Calculated properties

Task: estimate the ωB97M-V/SMD//B3LYP-D4 result for the aqueous cleavage of the Ge-Ge bond of Ge(OGeH3)2(GeH3)-GeH3 (a cluster model of germanium under its native oxide) by HF (associative attack at 1 molar etchant, with 3 more water molecules included explicitly) (remark: this method missed its lab check).
Answer: Gibbs free energy of the reactant complex relative to the separated reactants at 25 °C 15.2 kJ mol⁻¹, G(TS1) − ΣG(isolated reactants) at 25 °C (Ge–F bond formation and 2 H transfers) 69.3 kJ mol⁻¹, Gibbs energy change from the separated reactants to the first intermediate (adduct) at 25 °C 59.5 kJ mol⁻¹, Gibbs free energy of the second intermediate (bond cleaved, new group on the central atom) relative to the separated reactants at 25 °C 110.5 kJ mol⁻¹, Gibbs energy ΔG of transition state 3 (hydrogen transfer step) with respect to infinitely separated reactants at 25 °C 111.2 kJ mol⁻¹ and Gibbs free energy of the product complex relative to the separated reactants at 25 °C -6.5 kJ mol⁻¹

Q: What does LC-ωPBE-D3(BJ)/SMD//B3LYP-D4 give for the aqueous cleavage of the Si-N bond of Si(NH2)3-NH2 (a cluster model of silicon nitride) by NH3 (3 further explicit waters, etchant at 1 mol/L, associative path) (remark: this method missed its lab check)?
A: The Gibbs free energy of the reactant complex relative to the separated reactants at 25 °C is 17.3 kJ mol⁻¹, the ΔG of TS1 for Si-N bond formation at 25 °C with respect to the separate reactants is 59.1 kJ mol⁻¹, the Gibbs energy change from the separated reactants to the first intermediate (adduct) at 25 °C is 55.4 kJ mol⁻¹, the Gibbs energy ΔG of transition state 2 (transfer of hydrogen) relative to the infinitely separated reactants at 25 °C is 59.1 kJ mol⁻¹, the relative Gibbs energy of the adduct INT2 (25 °C, separated reactants as zero) is 54.9 kJ mol⁻¹ and the Gibbs energy ΔG of transition state 3 (hydrogen transfer step) with respect to infinitely separated reactants at 25 °C is 63.3 kJ mol⁻¹.

Q: What does ωB97M-V/SMD//B3LYP-D4 give for neutral hydrolysis of the Zr–N bond of Zr(OH)3-NHZr(OH)3 (a model cluster for the oxidized zirconium nitride surface) in water (hydrolyzed in pure water, 3 more waters included explicitly) (remark: this method missed its lab check; includes the metal's uptake of water; the metal may hold too few waters; forms with a further bridge, which can be much lower, were left out)?
A: The Gibbs free energy of the reactant complex relative to the separated reactants at 25 °C is -152.4 kJ mol⁻¹.

Q: What does ωB97M-V/C-PCM//B3LYP-D4 give for HF attack on a MoO2(OH)-OMoO2OH cluster representing MoO3 with Mo–O bond rupture in aqueous medium (3 extra explicit H2O, [etchant] = 1 M, incoming ligand coordinates to the metal first) (remark: this method missed its lab check; includes the metal's uptake of water; the metal may hold too few waters; forms with a further bridge, which can be much lower, were left out)?
A: The Gibbs free energy of the reactant complex relative to the separated reactants at 25 °C is 0.1 kJ mol⁻¹, the first transition-state free energy with respect to infinitely separated reactants (molybdenum–fluorine bond formation and hydrogen transfer, 25 °C) is 19.0 kJ mol⁻¹, the ΔG‡ of the second TS (Mo–O scission with H transfer, 25 °C) measured from the separated reactants is -8.9 kJ mol⁻¹ and the Gibbs free energy of the product complex relative to the separated reactants at 25 °C is 0.5 kJ mol⁻¹.

Task: estimate the ωB97M-V/SMD//B3LYP-D4 result for Sc–O bond cleavage in ScF2(H2O)-OSc(OH)2(H2O) (a cluster model of Sc2O3) by HF2⁻ in aqueous solution (3 extra explicit H2O, [etchant] = 1 M, incoming ligand coordinates to the metal first) (remark: this method missed its lab check; includes the metal's uptake of water; the metal may hold too few waters; forms with a further bridge, which can be much lower, were left out).
Answer: Gibbs free energy of the reactant complex relative to the separated reactants at 25 °C -96.2 kJ mol⁻¹, ΔG of TS1 for Sc-F bond formation at 25 °C with respect to the separate reactants -66.7 kJ mol⁻¹, Gibbs free energy at 25 °C of intermediate Int1 (after the metal binds a new ligand other than water, before bond cleavage) referenced to the infinitely separated reactants -130.8 kJ mol⁻¹, ΔG of TS2 vs. separated reactants (Sc–F formation, 25 °C) -99.4 kJ mol⁻¹, Gibbs free energy of the second intermediate (bond intact, new non-water ligand on the metal) relative to the separated reactants at 25 °C -148.3 kJ mol⁻¹ and ΔG(TS3, 2 H transfers) vs. separated reactants at 25 °C -109.6 kJ mol⁻¹

Q: What does r2SCAN-D4/SMD//B3LYP-D4 give for the aqueous cleavage of the Ga-As bond of Ga(OH)2(H2O)-AsH2 (a cluster model of GaAs) by HF (4 further explicit waters, etchant at 1 mol/L, a path on which the metal first binds the new group) (remark: this method missed its lab check; includes the metal's uptake of water; the metal may hold too few waters)?
A: The Gibbs free energy of the reactant complex relative to the separated reactants at 25 °C is -18.2 kJ mol⁻¹, the ΔG of TS1 for Ga-F bond formation at 25 °C with respect to the separate reactants is 12.8 kJ mol⁻¹, the Gibbs free energy at 25 °C of intermediate Int1 (after the metal binds a new ligand other than water, before bond cleavage) referenced to the infinitely separated reactants is -38.8 kJ mol⁻¹, the Gibbs energy ΔG of transition state 2 (transfer of hydrogen) relative to the infinitely separated reactants at 25 °C is 30.9 kJ mol⁻¹, the Gibbs free energy of the second intermediate (bond intact, new non-water ligand on the metal) relative to the separated reactants at 25 °C is -6.7 kJ mol⁻¹ and the Gibbs free energy of the product complex relative to the separated reactants at 25 °C is -19.6 kJ mol⁻¹.

Q: What does DLPNO-CCSD(T)/CBS//B3LYP-D4 plus ωB97M-V/SMD solvation give for the aqueous cleavage of the Si-Si bond of SiH3-SiH3 (a cluster model of silicon) by F⁻ (6 further explicit waters, etchant at 1 mol/L, associative path) (remark: this method missed its lab check)?
A: The Gibbs free energy of the reactant complex relative to the separated reactants at 25 °C is 19.6 kJ mol⁻¹, the ΔG of TS1 for Si-F bond formation at 25 °C with respect to the separate reactants is 66.7 kJ mol⁻¹, the Gibbs energy change from the separated reactants to the first intermediate (adduct) at 25 °C is 58.5 kJ mol⁻¹, the Gibbs free energy of the second intermediate (bond cleaved, new group on the central atom) relative to the separated reactants at 25 °C is 85.4 kJ mol⁻¹, the free-energy change for forming the third intermediate (cleaved bond, new group at the reaction centre) from the separated reactants at 25 °C is 86.5 kJ mol⁻¹ and the Gibbs free energy of the product complex relative to the separated reactants at 25 °C is -39.7 kJ mol⁻¹.

Q: What does PBE0-D3(BJ)/SMD//B3LYP-D4 give for F⁻ attack on a SiH2(GeH3)-GeH3 cluster representing SiGe with Si–Ge bond rupture in aqueous medium (associative attack at 1 molar etchant, with 6 more water molecules included explicitly) (remark: this method missed its lab check)?
A: The Gibbs free energy of the reactant complex relative to the separated reactants at 25 °C is 14.8 kJ mol⁻¹, the ΔG of TS1 for Si-F bond formation at 25 °C with respect to the separate reactants is 51.6 kJ mol⁻¹, the Gibbs energy change from the separated reactants to the first intermediate (adduct) at 25 °C is 45.4 kJ mol⁻¹, the Gibbs free energy of the second intermediate (bond cleaved, new group on the central atom) relative to the separated reactants at 25 °C is 80.0 kJ mol⁻¹, the free-energy change for forming the third intermediate (cleaved bond, new group at the reaction centre) from the separated reactants at 25 °C is 74.0 kJ mol⁻¹ and the G(TS4) − G(separated reactants) for H transfer at 25 °C is 84.8 kJ mol⁻¹.

Q: What does r2SCAN-D4/SMD//B3LYP-D4 give for cleavage of the Si-O bond in Si(CH2OH)(OH)2-OSiH3 by aqueous HF2⁻, a cluster model for low-k dielectrics and silane monolayers (associative attack at 1 molar etchant, with 3 more water molecules included explicitly) (remark: this method missed its lab check)?
A: The Gibbs free energy of the reactant complex relative to the separated reactants at 25 °C is -1.0 kJ mol⁻¹, the ΔG of TS1 for Si-F bond formation at 25 °C with respect to the separate reactants is 29.5 kJ mol⁻¹, the ΔG of the adduct intermediate with respect to the separate reactants at 25 °C is 17.0 kJ mol⁻¹, the ΔG‡ of the second TS (Si–O scission with H transfer, 25 °C) measured from the separated reactants is 33.7 kJ mol⁻¹ and the Gibbs free energy of the product complex relative to the separated reactants at 25 °C is 3.6 kJ mol⁻¹.

Q: What does LC-ωPBE-D3(BJ)/SMD//B3LYP-D4 give for H3PO4 attack on a Si(OH)2F-OSiH3 cluster representing SiO2 with Si–O bond rupture in aqueous medium (without additional explicit water molecules, etchant 1 mol L⁻¹, associative route) (remark: this method missed its lab check)?
A: The Gibbs free energy of the reactant complex relative to the separated reactants at 25 °C is 12.3 kJ mol⁻¹, the ΔG of TS1 for Si-O bond formation at 25 °C with respect to the separate reactants is 38.4 kJ mol⁻¹, the Gibbs energy change from the separated reactants to the first intermediate (adduct) at 25 °C is 30.5 kJ mol⁻¹, the Gibbs energy ΔG of transition state 2 (transfer of hydrogen) relative to the infinitely separated reactants at 25 °C is 55.7 kJ mol⁻¹, the relative Gibbs energy of the adduct INT2 (25 °C, separated reactants as zero) is 53.3 kJ mol⁻¹ and the Gibbs free energy of TS3 (Si-O bond cleavage) relative to the separated reactants at 25 °C is 55.4 kJ mol⁻¹.

Task: estimate the ωB97M-V/SMD//B3LYP-D4 result for aqueous hydrolysis of the silicon–nitrogen bond by H2O in silicon nitride modeled as the SiF3-N(SiH3)2 cluster (6 additional explicit water molecules, pure water, associative mechanism) (remark: this method missed its lab check).
Answer: Gibbs free energy of the reactant complex relative to the separated reactants at 25 °C 25.1 kJ mol⁻¹, Gibbs energy change from the separated reactants to the first intermediate (adduct) at 25 °C -0.5 kJ mol⁻¹, Gibbs energy ΔG of transition state 2 (transfer of hydrogen) relative to the infinitely separated reactants at 25 °C 3.4 kJ mol⁻¹, relative Gibbs energy of the adduct INT2 (25 °C, separated reactants as zero) 0.0 kJ mol⁻¹, Gibbs energy ΔG of transition state 3 (hydrogen transfer step) with respect to infinitely separated reactants at 25 °C 21.2 kJ mol⁻¹ and G(INT3, adduct) − G(separated reactants) at 25 °C 6.4 kJ mol⁻¹

Q: What does PBE0-D3(BJ)/SMD//B3LYP-D4 give for aqueous H3O⁺-assisted acid hydrolysis of the Si-H bond in the Si model cluster Si(SiH3)(OH)2-H (1 M etchant, +3 explicit H2O, direct reaction, no adduct formed) (remark: this method missed its lab check; probably too high, as the hydronium must stay beside the bond)?
A: The Gibbs free energy of the reactant complex relative to the separated reactants at 25 °C is 24.0 kJ mol⁻¹, the ΔG‡ vs. separated reactants (Si–O formation, Si–H cleavage, 2 H transfers, 25 °C) is 104.5 kJ mol⁻¹ and the Gibbs free energy of the product complex relative to the separated reactants at 25 °C is -41.8 kJ mol⁻¹.